hybrid DFT (HSE06) predicts that YbH4P2 in I41/amd has a CBM effective mass of 0.49 m₀.